compound  symmetry  system  theory  remark  result
bare Cu(111) slab  -  tetrakis(dimethylamido)hafnium adsorbed on a full inhibitor layer of butylamine (bound by BuNH2 → C4H10N* + ½ H2; 6.1 per nm²), less one molecule per cell,, 1.48 nm² cell  r2SCAN+rVV10  not checked against measurements  molecular adsorption energy, E(surface + molecule) − E(surface) − E(molecule) -0.64 eV
PH adsorbed on Si-terminated hexagonal MoSi2(10-11)  -  -  r2SCAN+rVV10//rev-vdW-DF2  the same calculation in rev-vdW-DF2 missed its lab check  formation energy relative to PH3(g) and H2(g) -1.05 eV
zinc-blende InP  F-43m  I on P's site, charge +2, no free-carrier scattering, 1e20 defects/cm³  HSE06 (partly with r2SCAN force constants) + T-matrix and Boltzmann transport  the same calculation in r2SCAN missed its lab check on dopants that give free carriers  κ_lat at 300 K with the defects modeled as pure mass disorder 35.8 W m-1 K-1
gaseous Ir(Me-amd)(cod)  -  name: (1,5-cyclooctadiene)(N,N'-dimethylacetamidinato)iridium  ωB97M-V//ωB97X-D3(BJ)  -  energy change of the cation on relaxation from the neutral geometry -0.30 eV